First-principles data

With LAK, we obtain for delta-Al3Pd2 [P-3m1] a heat of formation of -0.68 eV per atom.
Calculations on monoclinic Ba2Nb2O7 [C2/m] (+3% uniaxial strain along [010], other dimensions held) with MACE-MPA-0 (machine-learned potential) yield an E_strain of 4.252 meV atom⁻¹ and a uniaxial tensile stress (negative in compression) of 2.111 GPa.